Calculated properties

GGA-PBEsol gives the band of the antisymmetric Si-O stretch of O bonded to two Si (one mode per cell) at the reacting site after the step O-SiMe3* + SiCl4 → O-SiCl3* + SiMe3Cl (earlier: SiMe3(NMe2) binds at O-H and loses NMe2 as HNMe2) on α-cristobalite SiO2(101) with 4.9 single silanols per nm² (1.6 nm² cell) (remark: the product may have lower forms) an average length of the stretching bonds of 1.620 angstrom.